First-principles data

molybdenum (Mo), rhenium–vacancy pair moving on the molybdenum sublattice by r²SCAN -> migration barrier for 3D diffusion 1.75 eV, highest saddle-point energy for solute jumps 1.75 eV, activation energy for diffusion 4.62 eV, energy required to form a vacancy 3.07 eV, binding energy of the solute-vacancy pair (positive when bound) 0.20 eV; vs experimental value: Mo (Im-3m): activation energy of diffusion 94.7 kcal/mol (for Re)
SrZrN2 (space group R-3m), (10-11) surface, ending in half a plane of Sr over N, from the bulk band edges by r²SCAN -> E_vac − E_CBM 1.62 eV
aluminum nitride (AlN), (Sc_Al–Va_N) defect complex by HSE (remark: shallow levels aren't counted) -> highest thermodynamically stable charge state 3 e, lowest stable net charge -2 e
orthorhombic germanium monoxide (GeO) (space group Pca2₁, No. 29) by r2SCAN+rVV10 with HSE06 band edges -> p-type Fermi-level pinning energy relative to the valence band maximum -0.66 eV, n-type doping limit (E_CBM − EF) 1.00 eV
bixbyite indium(III) oxide, (C_O–Va_O) defect complex by r²SCAN (remark: the host may rearrange around C_O–v_O(+4)) -> metastable (5+/4+) CTL above the VBM 0.61 eV, metastable (4+/3+) CTL above the VBM 1.57 eV
spinel tin nitride (space group Fd3̄m, No. 227), Va_N by r2SCAN with HSE06 band edges -> N_unpaired (q = +3) 0.00, N_unpaired (q = +2) 1, N_unpaired (q = +1) 0.00
Ge7Si25 (space group P1), (001) surface, ending in GeSi3 over GeSi3 and 4 Si, from the bulk band edges by HSE -> ionisation energy 5.31 eV
triclinic C₂H₂₀CuLi₂N₆O₂₂P₆ (space group P1̄, No. 2), (101̄) surface plane, terminated by O (out of HNO₂) over O (out of HP₂O₃), H (out of HO), H, O (out of HO), H, HP₂O₂ (out of HP₂O₃), HNO (out of HNO₂) and O by r2SCAN+rVV10 -> site-projected magnetic moment of the outermost Cu atoms 0.75 μB
orthorhombic iodyl fluoride (IO₂F) (space group P2₁2₁2₁, No. 19), (001) surface plane, terminated by O over F, from the bulk band edges by HSE -> ionisation energy 9.84 eV
orthorhombic Ga₂Al₂As₂O₉ (space group Pbam, No. 55), Hᵢ by r2SCAN with HSE06 band edges -> (1+/1-) CTL above the VBM 3.55 eV, (1+/1-) CTL below the CBM 1.44 eV
cubic calcium fluoride, (Va_F–Va_F) defect complex by PBE0 -> pairing energy (isolated defects minus complex) for (Va_F-Va_F)²⁺ formed from Va_F¹⁺ + Va_F¹⁺ -0.88 eV, pairing energy (isolated defects minus complex) for (Va_F-Va_F)¹⁺ formed from Va_F⁰ + Va_F¹⁺ 0.25 eV, pairing energy (isolated defects minus complex) for (Va_F-Va_F)⁰ formed from Va_F⁰ + Va_F⁰ 0.41 eV, pairing energy (isolated defects minus complex) for (Va_F-Va_F)¹⁻ formed from Va_F¹⁻ + Va_F⁰ 0.44 eV
rhombohedral MgHgO₂ (space group R3̄m, No. 166), Li_Hg by r2SCAN with HSE06 band edges (remark: further charges may be stable) -> N_unpaired (q = 0) 1, N_unpaired (q = -1) 0.00
NaPrO2 (space group I41/amd), interstitial Na, in the growth that favours it most by r2SCAN with HSE06 band edges (remark: further charges may be stable) -> midgap formation energy -0.02 eV
orthorhombic cesium tetrachloroaluminate (CsAlCl₄) (space group Pnma, No. 62), (100) surface plane, terminated by Cl over Cs by r2SCAN+rVV10 -> outward relaxation of surface Cl atoms relative to the slab center 0.08 Å
monoclinic C₁₀H₈CoN₂S₂ (space group C2/c, No. 15), (110) surface plane, terminated by H over H, C, C, H, CoN, N, CH, C, S and C₂S by r2SCAN+rVV10 -> site-projected magnetic moment of the outermost Co atoms 2.20 μB
kyanite-type Al₂GeO₅, (001) surface plane, terminated by 2 O over Al by r²SCAN -> outward relaxation of surface O atoms relative to the slab center 0.02 Å